Simulation summary

Compound, Space group, System, Method, Remark, Result
tetragonal ZrTiNbN3 (zirconium titanium niobium nitride), "I4mm, tetragonal", "neutral niobium vacancy (VNb), 30 atoms/cell", DFT (LDA), -, "near-Fermi-level density of states (DOS, window half-width ≈ 0.4 eV) 0.326 states/eV per atom"
monoclinic Li-Pb compound Li8Pb3(110) surface, "C2/m, monoclinic", 4.0-Å-thick slab, DFT-HSE06, doubtful: it includes the strain energy of another functional's geometry, surface energy 0.6 J/m²
monoclinic KCu2TaSe4 (potassium copper tantalum selenide), "Pm, monoclinic", "neutral oxygen at an interstitial site (O_i), 32-atom supercell, referenced to the pure elements", r²SCAN+rVV10, -, defect formation energy -1.2 eV
rhombohedral Y-Pd-Al compound Y3Pd2Al7, "R-3m, rhombohedral", "aluminum-site silicon (SiAl) (6-fold site), 14.3% Si doping", DFT-HSE06, "doubtful: the average over energy may be far from the value at the Fermi level itself, and can even change the other way", "near-Fermi-level density of states (DOS, window half-width ≈ 0.4 eV) 0.351 states/eV per atom"
tetragonal La-Sc-Al compound LaScAl2(110) surface, "P4/mmm, tetragonal", 5.0-Å-thick slab, DFT-HSE06, -, work function Φ 2.9 eV
orthorhombic Co2Ge (cobalt germanide), "Pnma, orthorhombic", -, HISS, -, net magnetization 1.0 μB per atom
orthorhombic TaWS4 (tantalum tungsten sulfide), "Pmmn, orthorhombic", -, rVV10, -, atomic volume 19 Å3/atom
orthorhombic CsAgCl2 (cesium silver chloride), "Cmcm, orthorhombic", "(001) surface, 11.1-Å-thick slab", DFT-r2SCAN, -, E_vac − E_CBM 2.4 eV